Calculated properties

Si at the fcc Cu Σ19(331)[1-10] symmetric tilt grain boundary, Cu substitutional site, 0.9 Å off the boundary plane, 1 solute/1.11 nm² / r²SCAN (remark: this method missed its lab check) / solute segregation energy, referenced to a substitutional site in bulk Cu (negative values favour segregation) -0.21 eV